Calculations on tetragonal ordered Ga0.5Al0.5Sb [P-4m2] with r2SCAN+rVV10 yield a calculated density of 4.90 g cm⁻³, an energy relative to competing phases of 4 meV/atom and a crystal binding energy relative to isolated atoms of 3.31 eV per atom.

Calculations on orthorhombic Sc2HfS4 [Cmmm] with PBEsol yield a calculated density of 4.98 g cm⁻³, an energy relative to competing phases of 2 meV/atom and a N(EF) of 0.40 per eV per atom.

Calculations on Zr8Ge8Sb2AsTe5 [Pmm2] with r2SCAN yield a calculated density of 7.07 g cm⁻³, an energy relative to competing phases of 19 meV/atom, a crystal binding energy relative to isolated atoms of 4.81 eV per atom and a N(EF) of 0.22 per eV per atom.

Calculations on cubic Ag24BiO4(PO4)7 [I23] with HSEsol yield a calculated density of 6.75 g cm⁻³ and an energy relative to competing phases of 32 meV/atom.